DFT results

| Formula | Space group | System | Theory | Remark | Result |
|---|---|---|---|---|---|
| RbCN5O2 | P1 | - | r²SCAN+D3(BJ)-ATM | - | computed widest gap near the Fermi level 3.250 eV; computed gap between filled and empty levels 3.250 eV |
| K2B2S7 | P-1, No. 2 | barium incorporated on the potassium sublattice (Ba_K), on 1 of 8 sublattice sites | r2SCAN | doubtful | computed widest gap near the Fermi level 1.090 eV |